Calculated properties

DFT-r2SCAN predicts that CoZr3C (Cmcm) has an electrons per atom (filled shells, Zr 4d) of 3.0, a band centre from the Fermi level (filled shells, Zr 4d) of -1.93 eV, an electrons per atom (filled shells, Co 3d) of 7.8, a band centre from the Fermi level (filled shells, Co 3d) of -1.94 eV, an electrons per atom (filled shells, C 2p) of 3.3 and a band centre from the Fermi level (filled shells, C 2p) of -2.82 eV.
r²SCAN+rVV10 predicts that IrRhBaSb2 (I-4m2) has a unscreened plasma energy of free electrons of 3.88 eV, a least unscreened plasma energy over polarisations of 3.70 eV, a lowest plasmon of 11.81 eV, a sunlight absorbed by an opaque piece of 50 %, a daylight through a 10 nm film of 36 % and a width of hyperbolic range of 0.00 eV.
r²SCAN+rVV10 shifted to the HSE06 gap gives NbRbBr3Cl3 (R3m) a refractive index at long wavelengths of 2.05, an electronic permittivity of 4.19, a refractive index at 589 nm of 2.29, a birefringence at long wavelengths of 0.018, a birefringence at 589 nm of 0.069 and an onset of direct absorption at 1 per μm of 2.45 eV.
DFT-r2SCAN predicts that Hf2NbIn (P4/mmm) has an interband ε2 (0.5 eV) of 30, an interband ε2 (0.75 eV) of 27, an interband ε2 (1 eV) of 26, an interband ε2 (1.25 eV) of 20, an interband ε2 (1.5 eV) of 16 and an interband ε2 (2 eV) of 18.
DFT-r2SCAN predicts that BP3N6 (P21/c) has a hydrostatic bulk modulus of 188 GPa.
r²SCAN+rVV10 gives C17H18N4S (P-1) a mean Bader charge (C) of 0.09 e, a mean Bader charge (H) of 0.10 e, a mean Bader charge (N) of -0.82 e and a mean Bader charge (S) of -0.02 e.
r²SCAN+U+rVV10 predicts that Co2CaTlBr8 (P-1) has a mean electron effective mass of 3.70 m_e.
r²SCAN+U+rVV10 gives In5MnI7 (Cm) a formation energy of -0.49 eV/atom.